According to PBE0-D3(BJ)/SMD//B3LYP-D4, cleavage of the Ge-Ge linkage in the Ge cluster model GeH(OH)2-GeH3 by aqueous HF together with H3O⁺ (3 further explicit waters, etchant at 1 mol/L, its parts already together, associative path) (remark: this method missed its lab check; in ωB97M-V/SMD it lies below a neighboring minimum, so is no barrier from that side) has a Gibbs activation energy ΔG‡ of TS1 measured from the separate reactants (2 H transfers with formation of the Ge-F bond, 25 °C) of 64.8 kJ mol⁻¹.

At the LC-ωPBE-D3(BJ)/SMD//B3LYP-D4 level, the aqueous oxidation of the Si-Ge bond of Si(OH)-Ge at a corner of a ten-atom cage cut from silicon and capped with H, as on a (111) face, with Si elsewhere (a cluster model of SiGe) by H2O2 (3 further explicit waters, etchant at 1 mol/L, multistep oxidation) (remark: this method missed its lab check; in ωB97M-V/SMD it lies below a neighboring minimum, so is no barrier from that side) shows an activation free energy ΔG‡ from the isolated reactants to TS1 at 25 °C (H transfer with formation of the Si-O bond) of 77.9 kJ mol⁻¹.

At the LC-ωPBE-D3(BJ)/SMD//B3LYP-D4 level, the aqueous cleavage of the Si-Si bond of SiHF-Si on an edge of a ten-atom silicon cage capped with H, as on a (100) face (a cluster model of silicon), by F⁻ with NH4⁺ (3 further explicit waters, etchant at 1 mol/L, its parts already together, associative path) (remark: this method missed its lab check; no saddle was found, so a constrained structure stands in for it) shows a G(TS1) − G(separated reactants) for Si–F formation at 25 °C of 28.7 kJ mol⁻¹.

At the ωB97M-V/SMD//B3LYP-D4 level, the cleavage of the Si–O bond by H3PO4 in water for the SiF3-OSiH3 cluster model of SiO2 (2 further explicit waters, etchant at 1 mol/L, associative path) (remark: this method missed its lab check; in ωB97M-V/SMD it lies below a neighboring minimum, so is no barrier from that side) shows a G(TS1) − G(separated reactants) for Si–O formation at 25 °C of 22.6 kJ mol⁻¹ and a relative Gibbs energy of the third transition state (hydrogen transfer, 25 °C, separated reactants = 0) of 19.5 kJ mol⁻¹.

According to r²SCAN-D4/SMD//B3LYP-D4, the aqueous cleavage of the Sn-O bond of Sn(OH)3-OIn(OH)2(H2O) (a cluster model of an oxide of In, Ga, Zn or Sn, such as IGZO or ITO) by H3PO4 (3 further explicit waters, etchant at 1 mol/L, a path on which the metal first binds the new group) (remark: this method missed its lab check; includes the metal's uptake of water; the metal may hold too few waters; forms with a further bridge, which can be much lower, were left out) has a G(TS1) − G(separated reactants) for Sn–O formation at 25 °C of -97.8 kJ mol⁻¹, a ΔG(INT1) at 25 °C relative to separated reactants (scissile bond intact, incoming non-water ligand coordinated to the metal) of -152.7 kJ mol⁻¹, a ΔG(IM2) relative to isolated reactants (bond unbroken, new metal-bound group other than H₂O, T = 25 °C) of -118.8 kJ mol⁻¹ and a G_rel of the 3rd TS (Sn-O bond-breaking step, T = 25 °C, zero at isolated reactants) of -102.8 kJ mol⁻¹.

According to PBE0-D3(BJ)/SMD//B3LYP-D4, the Si(CH2NH2)(OH)2-OSiH3 cluster (modelling a low-k film or a silane monolayer) undergoing H3O⁺-assisted hydrolysis of its Si-O bond in water (3 further explicit waters, etchant at 1 mol/L, associative path) (remark: this method missed its lab check; in ωB97M-V/SMD it lies below a neighboring minimum, so is no barrier from that side) has a Gibbs activation energy ΔG‡ of TS1 measured from the separate reactants (2 H transfers with formation of the Si-O bond, 25 °C) of 16.6 kJ mol⁻¹ and a ΔG(TS2, Si–O cleavage + H transfer) vs. separated reactants at 25 °C of 22.7 kJ mol⁻¹.

According to ωB97M-V/SMD//B3LYP-D4, hydrolysis of the Si–O bond in the SiO2 cluster model SiF3-OSi(OH)3 by H2O in aqueous solution (4 further explicit waters, in pure water, associative path) (remark: this method missed its lab check; the vibrations don't confirm a saddle) has a G(TS1) − G(separated reactants) for Si–O formation at 25 °C of 22.3 kJ mol⁻¹.

According to ωB97M-V/SMD//B3LYP-D4, the aqueous oxidation of the Si-H bond of Si(SiH3)F2-H (a cluster model of silicon) by H2O2 with HCl (3 further explicit waters, etchant at 1 mol/L, its parts already together, multistep oxidation) (remark: this method missed its lab check; in ωB97M-V/SMD it lies below a neighboring minimum, so is no barrier from that side) has an activation free energy ΔG‡ from the isolated reactants to TS1 at 25 °C (H transfer with formation of the Si-O bond) of 45.9 kJ mol⁻¹.

At the DLPNO-CCSD(T)/CBS//B3LYP-D4 plus ωB97M-V/SMD solvation level, Si–Si bond oxidation by H2O2 in the presence of HF in water (SiHF2-SiH3 cluster model of Si) (3 further explicit waters, etchant at 1 mol/L, its parts already together, multistep oxidation) (remark: this method missed its lab check; in ωB97M-V/SMD it lies below a neighboring minimum, so is no barrier from that side) shows an activation free energy ΔG‡ from the isolated reactants to TS1 at 25 °C (H transfer with formation of the Si-O bond) of 46.4 kJ mol⁻¹.

At the PBE0-D3(BJ)/SMD//B3LYP-D4 level, the wet-etch step in which H3PO4 and H3O⁺ in water jointly break the Si-O bond of the SiO2 cluster model Si(OH)2F-OSiH3 (3 further explicit waters, etchant at 1 mol/L, its parts already together, associative path) (remark: this method missed its lab check) shows a G(TS1) − G(separated reactants) for Si–O formation at 25 °C of 50.7 kJ mol⁻¹, a G(first intermediate, adduct) − G(separated reactants) at 25 °C of 30.8 kJ mol⁻¹, a Gibbs free energy change from the separated reactants to the second intermediate, an adduct, at 25 °C of 68.6 kJ mol⁻¹ and a ΔGPC relative to isolated reactants (T = 25 °C) of 29.7 kJ mol⁻¹.

At the LC-ωPBE-D3(BJ)/SMD//B3LYP-D4 level, the aqueous cleavage of the In-P bond of In(OH)2(H2O)-PH2 (a cluster model of InP) by acid hydrolysis with H3O⁺ (3 further explicit waters, etchant at 1 mol/L, hydrolysis) (remark: this method missed its lab check; includes the metal's uptake of water; the metal may hold too few waters) shows a relative Gibbs energy of transition state 1 with respect to the separated reactants, 3 H transfers, at 25 °C of 39.6 kJ mol⁻¹, a G_rel of the intermediate (bond retained, no new ligand but H₂O on the metal, T = 25 °C, isolated reactants as zero) of -15.7 kJ mol⁻¹ and a ΔGPC relative to isolated reactants (T = 25 °C) of -13.0 kJ mol⁻¹.

According to r²SCAN-D4/SMD//B3LYP-D4, aqueous hydrolysis of the Si-O bond joining Si(OH)3 and OSi(CH3)3 in a silylated-oxide or low-k-film cluster model, with water as the only reagent (3 further explicit waters, in pure water, associative path) (remark: this method missed its lab check; in ωB97M-V/SMD it lies below a neighboring minimum, so is no barrier from that side) has a Gibbs activation energy ΔG‡ of TS1 measured from the separate reactants (2 H transfers with formation of the Si-O bond, 25 °C) of 77.4 kJ mol⁻¹, a ΔG of TS2 vs. separated reactants (H transfer, 25 °C) of 81.8 kJ mol⁻¹ and a G_rel of the 3rd TS (Si-O bond-breaking step, T = 25 °C, zero at isolated reactants) of 75.0 kJ mol⁻¹.

At the ωB97M-V/C-PCM//B3LYP-D4 level, the aqueous cleavage of the Si-C bond of SiF3-CH2SiH3 (a cluster model of SiC or SiCO) by NH2O⁻ (3 further explicit waters, etchant at 1 mol/L, associative path) (remark: this method missed its lab check; no saddle was found, so a constrained structure stands in for it) shows a Gibbs activation energy ΔG‡ of TS1 measured from the separate reactants (2 H transfers with formation of the Si-O bond, 25 °C) of 40.7 kJ mol⁻¹.

According to ωB97M-V/C-PCM//B3LYP-D4, the aqueous cleavage of the Si-Cl bond of Si(SiH3)3-Cl (a cluster model of silicon after a halogen's etch) by F⁻ (1 further explicit water, etchant at 1 mol/L, associative path) (remark: this method missed its lab check; no saddle was found, so a constrained structure stands in for it; with so few waters the separated reactants lie too high, so the etchant seems too reactive) has a G(TS1) − G(separated reactants) for Si–F formation at 25 °C of 26.2 kJ mol⁻¹ and a Gibbs free energy of TS2 (Si–Cl bond cleavage) relative to the separated reactants at 25 °C of -75.4 kJ mol⁻¹.

At the ωB97M-V/C-PCM//B3LYP-D4 level, Si–Si bond cleavage in the silicon cluster model SiH(SiH3)F-SiH3 by OH⁻ in the presence of N(CH3)4⁺ in aqueous solution (3 further explicit waters, etchant at 1 mol/L, its parts already together, associative path) (remark: this method missed its lab check; no saddle was found, so a constrained structure stands in for it; in ωB97M-V/SMD it lies below a neighboring minimum, so is no barrier from that side) shows an activation free energy ΔG‡ from the isolated reactants to TS1 at 25 °C (H transfer with formation of the Si-O bond) of 33.5 kJ mol⁻¹.

According to ωB97M-V/SMD//B3LYP-D4, hydrolysis of the Ge–Si bond in the SiGe cluster model Ge(SiH3)(OH)F-SiH3 by H2O in aqueous solution (3 further explicit waters, in pure water, associative path) (remark: this method missed its lab check; in ωB97M-V/SMD it lies below a neighboring minimum, so is no barrier from that side) has a Gibbs activation energy ΔG‡ of TS1 measured from the separate reactants (2 H transfers with formation of the Ge-O bond, 25 °C) of 61.6 kJ mol⁻¹ and a free energy of the third transition state (2 hydrogen transfers) relative to the isolated reactants at 25 °C of 151.4 kJ mol⁻¹.